DFT results

Compound & Space group & Method & Result \\
\hline
Sc2MgNi3 intermetallic & No. 123 & r2SCAN meta-GGA & imaginary dielectric function ε2 (interband only) at 0.5 eV 50; imaginary dielectric function ε2 (interband only) at 0.75 eV 23; imaginary dielectric function ε2 (interband only) at 1 eV 16; imaginary dielectric function ε2 (interband only) at 1.25 eV 15; imaginary dielectric function ε2 (interband only) at 1.5 eV 11; imaginary dielectric function ε2 (interband only) at 2 eV 8.5 \\
CuRuO3F & No. 2 & r2SCAN+U & maximum sphere-projected spin moment 1.13 Bohr magnetons \\
RbPdH2F8 & P-1 & r2SCAN meta-GGA & m*h (19° off [11−1]) 5.5 m_e; m*h (8° off [111]) 7.7 m_e; m*h (13° off [1−10]) 11 m_e \\
B2 CaCd & No. 221 & r2SCAN meta-GGA & single-crystal elastic constant C11 47.9 GPa; single-crystal elastic constant C12 28.2 GPa; single-crystal elastic constant C44 32.1 GPa \\
hafnium zirconium nickel silicide HfZr2Ni4Si4 & No. 71 & r2SCAN meta-GGA & Fermi-level density of states 0.24 per eV per atom \\
calcium cobalt gold phosphide CaCoAuP & No. 129 & r2SCAN meta-GGA & electron occupation of the 3d subshell per cobalt atom 8.0; centroid of the occupied Co 3d PDOS (EF = 0) -2.24 eV; electron occupation of the 5d subshell per gold atom 9.8; centroid of the occupied Au 5d PDOS (EF = 0) -4.65 eV; electron occupation of the 3p subshell per phosphorus atom 4.1; centroid of the occupied P 3p PDOS (EF = 0) -4.31 eV \\
Ag2InSiTe4 & No. 42 & r2SCAN+rVV10 & electron occupation of the 5s subshell per tellurium atom 1.8; centroid of the occupied Te 5s PDOS (EF = 0) -11.92 eV; electron occupation of the 5p subshell per tellurium atom 4.4; centroid of the occupied Te 5p PDOS (EF = 0) -3.38 eV \\
nickel tellurite (NiTeO3) & No. 62 & r2SCAN+U & splitting between the top valence band and the next same-spin band 0.13 eV \\
CdIrAsO6 & No. 163 & r2SCAN meta-GGA & average Bader charge of Cd 1.45 e; average Bader charge of Ir 2.05 e; average Bader charge of As 2.80 e; average Bader charge of O -1.05 e \\
YAuS2 & Pnma & r2SCAN meta-GGA & single-crystal elastic constant C11 67.6 GPa; single-crystal elastic constant C12 33.2 GPa; single-crystal elastic constant C13 59.8 GPa; single-crystal elastic constant C22 76.3 GPa; single-crystal elastic constant C23 35.9 GPa; single-crystal elastic constant C33 97.7 GPa \\
Ba2HoUO6 & I4/m & r2SCAN+U & net magnetisation without the 4f contribution 0.00 μB per formula unit \\
potassium scandium protactinium telluride K2ScPaTe4 & No. 10 & r2SCAN+rVV10 & centroid of the occupied Pa 5f PDOS (EF = 0) -0.88 eV; electron occupation of the 5s subshell per tellurium atom 1.7; centroid of the occupied Te 5s PDOS (EF = 0) -11.62 eV; electron occupation of the 5p subshell per tellurium atom 4.7; centroid of the occupied Te 5p PDOS (EF = 0) -3.24 eV \\